DFT results

substrate-free SnO<sub>2</sub> film (tetragonal rutile, P42/mnm) with (100) orientation and 6 layers of cations, 2×1 supercell, on each face 1 × (3 O → 2 N) per 30 Å²
functional: r2SCAN+rVV10
remark: not checked against measurements
mean bond length of N bound to 3 cations (inside the film): 2.01 Å
mean Bader charge of N bound to 3 cations (inside the film): -1.56 e